First-principles data

1. tetragonal Hf$_{3}$Ir [I$\bar{4}$2m]: r2SCAN+rVV10, from the Fermi surface average Drude plasma frequency 1.82 eV
2. Zr2ZnN [Cmcm]: r2SCAN, from the Fermi surface average Drude plasma frequency 3.14 eV
3. monoclinic AlFe$_{6}$Ga$_{2}$ [C2/m]: r2SCAN, from the Fermi surface average Drude plasma frequency 5.23 eV
4. orthorhombic CuLi$_{3}$Ni$_{4}$ [Pmna]: r2SCAN, from the Fermi surface average Drude plasma frequency 3.66 eV
5. cubic BiMgPd [F$\bar{4}$3m]: r2SCAN+rVV10, from the Fermi surface average Drude plasma frequency 6.15 eV
6. tetragonal Ir$_{3}$Ni [I4/mmm]: r2SCAN, from the Fermi surface average Drude plasma frequency 6.42 eV
7. rhombohedral Pd$_{2}$Rh$_{3}$ [R$\bar{3}$m]: r2SCAN+rVV10, from the Fermi surface average Drude plasma frequency 6.98 eV
8. monoclinic As$_{5}$Y$_{6}$ [C2/m]: r2SCAN, from the Fermi surface average Drude plasma frequency 2.42 eV